Calculated properties

formula, symmetry, case, theory, remark, theoretical band gap Eg [eV]
Cr3Rh4, I4/mmm, "(1 0 0) surface, 3.9 Å film", r2SCAN meta-GGA, -, 0.0
YScAg4, P-1, -, DFT (PBEsol), -, 0.0
Ca2Ni3O8, C2/m, "(1 1 0) surface, 5.0 Å film", BEEF-vdW, -, 0.2
Ruddlesden-Popper Sr3Fe2O6, -, "(1 0 1) surface, 11.2 Å film", DFT (PBEsol), not the ground state, 0.0
TaPt2S3Se3, Cm, -, SCAN+rVV10, -, 0.0
ScHf2Zr3N6, C2/m, -, r2SCAN+SOC, -, 0.0
Sc4Mn4Pb3Si, I4mm, -, HSE06 hybrid DFT, -, 0.0
CsCuS, Cmcm, "(1 0 0) surface, 10.5 Å film", HSE06 hybrid DFT, -, 1.9